Computed values

α-cristobalite SiO2(101) with 4.9 single silanols per nm², etch step (*O)2(*S)SiF + HF(g) + HF(g) → (*O)(*S)SiF2 + *OH + HF(g) (HF breaking the Si-O back bond, with a second HF as the proton's relay; S in place of one of the site's O neighbours), 1.63 nm² cell by r2SCAN+rVV10 (remark: this method missed its lab check on barriers; a higher saddle may lie on the way) → activation barrier (from the adsorbed state) 1.64 eV, transition-state energy (relative to the separated reactants) 0.28 eV, reverse barrier (from the adsorbed products) 0.84 eV
Si(111), with one H on each top Si atom, etch step (*Si)GeBr3 + HF(g) + H2O(g) → *SiH + GeBr3F(g) + H2O(g) (HF breaking the last Ge-Si back bond, with H2O as the proton's relay), 1.15 nm² cell by r2SCAN+rVV10 (remark: this method missed its lab check on barriers) → activation barrier (from the adsorbed state) 2.65 eV, transition-state energy (relative to the separated reactants) 1.79 eV, reverse barrier (from the adsorbed products) 2.05 eV